Computed values

r2SCAN+rVV10 gives polar orthorhombic (Pca21) HfO2 with Y on 6.25% of the cation sites and compensating vacancies on 1.56% of the O sites ((001) film at -3% biaxial strain, one quasi-random Hf30Y2O63 cell, uniform polarization reversal through the tetragonal structure) a volume per cation site at the transition state of 32.05 Å³ and a computed VBM–CBM gap (at the transition state) of 4.2 eV.
DFT-PBEsol gives antimony replacing zinc (SbZn) in zinc-blende ZnSe (F-43m, no. 216) (defect charge of +1) (remark: from a small supercell, whose images affect the defect strongly) a nearest-neighbor Sb–Se distance (4 Se atoms) of 2.73 Å and a Sb–Se bond-stretching force constant (4 nearest Se neighbours) of 4.4 eV/Å².
DFT-HSE06 predicts that C on O's site next to F on O's site in HfO2 (Pca21) (charge +2, spin 1/2, on the O site with 3 Hf at a mean 2.10 Å and the O site with 3 Hf at a mean 2.10 Å, about C1 symmetry, nucleus: C with 1 O at 1.43 Å and 4 Hf at 2.17 to 2.85 Å, part of the defect and with the most spin) (remark: the electron may be partly the host's own) has an A(¹³C) principal value (smallest in magnitude) of -21.8 MHz, an A(¹³C) principal value (second largest in magnitude) of -26.0 MHz, a principal ¹³C hyperfine coupling constant of largest magnitude of 149 MHz and a core contribution to A_iso(¹³C) of -64.3 MHz.
HISS gives molybdenum replacing aluminum (MoAl) in wurtzite AlN (overall spin moment 4 μB when the defect charge is -1, 5 μB when it is -2) (remark: such values missed their lab check) a relaxation energy in charge state -1, from the equilibrium geometry of charge state -2 of 0.93 eV, a Huang–Rhys factor S for relaxation in charge state -1 from the geometry of charge state -2 of 31, an energy of the effective phonon mode at charge -1, 1D configuration coordinate for the -1/-2 transition of 25 meV, a relaxation energy in charge state -2, from the equilibrium geometry of charge state -1 of 0.95 eV, a Huang–Rhys factor S for relaxation in charge state -2 from the geometry of charge state -1 of 31 and an energy of the effective phonon mode at charge -2, 1D configuration coordinate for the -1/-2 transition of 26 meV.
DFT-r2SCAN gives a Ga atom (with a share of the trapped electrons; neighbours O at 1.86, 1.97 and 1.98 Å; nearest metal Ga at 2.51 Å; 1.26 Å from the defect) at an O vacancy (charge 0; the missing O was bonded to 3 Ga; nearest metals Ga at 1.3 Å, Ga at 1.4 Å, Ga at 3.0 Å, Ga at 3.2 Å and Ga at 3.5 Å) in Ga-Zn-O in the amorphous phase (Ga:Zn at. ratio 5:1) (remark: a learned potential made the glass; includes a lasting rearrangement of the glass) an additional s electron count in the atom's sphere compared with its defect-free value of 0.10.
rev-vdW-DF2//r2SCAN+rVV10 gives the reaction H2O(g) → O(surface) + H2(g) on diamond(111), with one H on each top C atom, after adsorbing 1.1 O per nm² (0.88 nm² cell) (remark: r2SCAN+rVV10 missed its lab check on metals) a mean energy change of the reaction on going from zero to this coverage of 0.80 eV.
PBE0-D3(BJ) on r2SCAN+rVV10 geometries gives the reaction Si-O + H2S → Si-SH + H-O of one molecule with one Si-O bond in low-k organosilicate glass (SiCOH) with a 1:3 CH3:Si ratio (Si30C10O55H30 supercell) (for cleavage of one 1.63 Å bond selected for a low transition-state energy, where the attacked Si has 4 O neighbors and the departing O has 2 Si neighbors, with an Si–O–Si angle of 126°) (remark: the glass is a bond-switching model) a computed zone-center band gap of the bare supercell before adding the molecule of 8.08 eV, a computed zone-center band gap of the supercell with the intact molecule next to the reaction site of 6.43 eV, a computed electronic gap of the cell at k = 0 in the transition state (TS) of 7.22 eV and a computed band gap E_g of the simulation cell (Γ point, product) of 6.77 eV.
DD-PBE0 on HSE06 geometries gives Au on Ga's site in zinc-blende GaP (F-43m) (charge -1, spin 1/2, about Cs symmetry, nucleus: P with 4 Ga at 2.36 to 2.38 Å, 3.85 Å from the atom with the most spin, mean of 2 alike) (remark: the isotropic part lacks core polarization) an isotropic ³¹P hyperfine coupling constant of 34.4 MHz and an axial hyperfine parameter b of phosphorus-31 (with A∥ = a + 2b) of 13.2 MHz.